| Crystal | Space group | Case | Method | Result |
|---|---|---|---|---|
| Y3Co2Al9 | Immm | neutral C interstitial, 28-atom cell | rev-vdW-DF2 | density of electronic states g(E) within roughly 0.4 eV on either side of the Fermi level 0.361 states/eV per atom |
| anti-CdI2-type Ti$_{2}$O | - | point defect $\mathrm{H_{O}}$, 1/9 substitution | DFT-r2SCAN | density of electronic states g(E) within roughly 0.4 eV on either side of the Fermi level 0.464 states/eV per atom |
| NbVInC | P$\bar{3}$m1, no. 164 | point defect $\mathrm{Zr_{Nb}}$, 1/8 substitution | DFT-r2SCAN | density of electronic states g(E) within roughly 0.4 eV on either side of the Fermi level 0.544 states/eV per atom |
| Co$_{10}$NiPtAl$_{4}$ | Imm2, no. 44 | - | DFT-PBEsol | density of electronic states g(E) within roughly 0.4 eV on either side of the Fermi level 1.215 states/eV per atom; spin polarization near the Fermi level -62.65 %; maximum local spin moment 1.329 Bohr magnetons; ΔE$_{mix}$ vs. Amm2 Co$_{5}$NiAl$_{2}$ and Amm2 Co$_{5}$PtAl$_{2}$ 1.876 meV atom⁻¹ |